{"formula": "Sr2LaAg6", "case": "slab model of the (10-10) surface, about 14 Å thick ({11-20} on the underlying hexagonal axes), with Au for the outermost Ag", "xc": "vdW-DF3-opt1", "electron work function [eV]": 3.59}
{"formula": "CoNiCu3", "sg": "No. 160", "case": "(11-20) facet, 5.0 Å film", "xc": "DFT (PBEsol)", "electron work function [eV]": 4.57}
{"formula": "NbRuAu", "sg": "No. 63", "case": "(1 0 0) facet, 4.6 Å film", "xc": "r2SCAN meta-GGA", "electron work function [eV]": 4.38}
{"formula": "BaNi3", "sg": "R-3m", "case": "(11-20) surface, 12.2 Å film", "xc": "HSE06 hybrid DFT", "electron work function [eV]": 2.75}
{"formula": "hcp Ca", "sg": "No. 194", "case": "(0001) facet, 12.8 Å film", "xc": "HSE06 hybrid DFT", "electron work function [eV]": 3.15, "observed": "Ca (Fm-3m): work function = 2.76 eV (mean of literature values)"}
{"formula": "Ti3CN2", "sg": "No. 63", "case": "(0 1 0) facet, 12.7 Å film", "xc": "DFT-LDA", "electron work function [eV]": 3.79}
{"formula": "BaAgSi", "sg": "P63/mmc", "case": "(11-20) surface, 6.6 Å film", "xc": "HSE06 hybrid DFT", "electron work function [eV]": 2.93}
{"formula": "CaNiSi2", "case": "(11-20) film, about 8 Å thick (on the ordered crystal's own axes), with Ba for the outermost Ca", "xc": "DFT (PBEsol)", "electron work function [eV]": 2.87}
{"formula": "Hf3Zn2In", "case": "slab model of the (101) surface, about 12 Å thick ({301} on the underlying tetragonal axes), with Cu for the outermost Zn", "xc": "HSE06 hybrid DFT", "electron work function [eV]": 3.99}
{"formula": "Pd2AsTe", "case": "slab model of the (11-20) surface, about 8 Å thick", "xc": "optB88-vdW", "electron work function [eV]": 4.91}
{"formula": "HfCu2In", "case": "(110) film, about 9 Å thick, with Au for the outermost Cu", "xc": "HISS", "electron work function [eV]": 4.93}
{"formula": "Mg3Zr2", "sg": "No. 166", "case": "(0001) facet, 12.9 Å film", "xc": "DFT (PBEsol)", "electron work function [eV]": 4.15}
{"formula": "Ti3Ir2NiIn2Al", "case": "slab model of the (010) surface, about 13 Å thick (on the ordered crystal's own axes), with Mg for the outermost In", "xc": "DFT-LDA", "electron work function [eV]": 3.75}
{"formula": "Hf3Si", "sg": "No. 139", "case": "(1 0 0) facet, 4.1 Å film", "xc": "DFT (PBEsol)", "electron work function [eV]": 3.84}
{"formula": "Hf2Co3Al", "sg": "No. 194", "case": "(10-10) facet, 4.3 Å film", "xc": "HSE06 hybrid DFT", "remark": "doubtful: the cells may be in different spin or electronic states, so their differences needn't come from the stated change", "electron work function [eV]": 3.65}
{"formula": "Pd2Sn4Sb", "sg": "No. 166", "case": "(10-11) facet, 7.7 Å film", "xc": "r2SCAN meta-GGA", "electron work function [eV]": 4.26}
{"formula": "IrNi3B2", "case": "(100) film, about 11 Å thick ({111} on the underlying cubic axes), with Co for the outermost Ir", "xc": "r2SCAN meta-GGA", "remark": "doubtful", "electron work function [eV]": 4.49}
{"formula": "CaLa2Pt2", "sg": "No. 127", "case": "(1 0 0) facet, 11.9 Å film", "xc": "HSE06 hybrid DFT", "electron work function [eV]": 2.74}
{"formula": "Ti3Mo3Ge2Si", "sg": "No. 189", "case": "(10-10) facet, 12.0 Å film", "xc": "DFT (PBEsol)", "electron work function [eV]": 4.26}
{"formula": "TiNbV", "sg": "No. 129", "case": "(1 1 0) facet, 8.9 Å film", "xc": "HSE06 hybrid DFT", "electron work function [eV]": 4.68}
{"formula": "ZrVGe", "sg": "No. 139", "case": "(0 0 1) facet, 21.6 Å film", "xc": "vdW-DF-C09", "electron work function [eV]": 2.66}
{"formula": "Sc2ZrPd", "sg": "No. 123", "case": "(1 1 0) facet, 9.3 Å film", "xc": "r2SCAN meta-GGA", "electron work function [eV]": 3.47}
{"formula": "Y5HfN6", "sg": "C2/m", "case": "(010) surface, 5.1 Å film", "xc": "r2SCAN meta-GGA", "electron work function [eV]": 2.27}
{"formula": "Pb5STe4", "sg": "R-3m", "case": "(11-20) surface, 6.7 Å film", "xc": "DFT (PBEsol)", "remark": "doubtful", "electron work function [eV]": 4.40}
{"formula": "ZrV2B2", "sg": "I4/mmm", "case": "(100) surface, 10.2 Å film", "xc": "DFT-LDA", "electron work function [eV]": 4.40}
{"formula": "La2PdGa", "sg": "P4/mmm", "case": "(110) surface, 7.7 Å film", "xc": "HSE06 hybrid DFT", "electron work function [eV]": 3.04}
{"formula": "Ti2Pd2In", "case": "slab model of the (100) surface, about 11 Å thick (on the ordered crystal's own axes), with Pt for the outermost Pd", "xc": "DFT (PBEsol)", "remark": "doubtful: the cells may be in different spin or electronic states, so their differences needn't come from the stated change", "electron work function [eV]": 4.12}
{"formula": "Ti4CoBi2", "sg": "No. 140", "case": "(1 0 1) facet, 4.4 Å film", "xc": "DFT (PBEsol)", "electron work function [eV]": 4.15}
{"formula": "MgLaCu2Ga2", "sg": "P-3m1", "case": "(11-20) surface, 8.5 Å film", "xc": "SG4", "electron work function [eV]": 3.70}
{"formula": "Ba2Pd6GaAs", "sg": "No. 166", "case": "(11-20) facet, 9.9 Å film", "xc": "vdW-DF3-opt2", "electron work function [eV]": 4.18}
{"formula": "BaSc4Al5", "sg": "No. 123", "case": "(1 1 0) facet, 9.8 Å film", "xc": "HSE03", "electron work function [eV]": 3.04}
{"formula": "Cu7In6", "sg": "No. 166", "case": "(10-11) facet, 13.3 Å film", "xc": "DFT (PBEsol)", "electron work function [eV]": 4.22}